Calculated properties

## gas-phase dissociative ionization e⁻ + Zn(EtCp) → Zn + EtCp⁺ + 2 e⁻
B2GP-PLYP-D3(BJ)//ωB97X-D3(BJ) results
remark: not checked against measurements; a ground state's spin is unsure
thermochemical threshold energy at 0 K: 8.45 eV

## the gas-phase dissociative ionization e⁻ + InH2(NHtBu) → InH2⁺ + NHtBu + 2 e⁻
r2SCAN-D4//ωB97X-D3(BJ) results
remark: not checked against measurements
thermochemical threshold energy at 0 K: 9.59 eV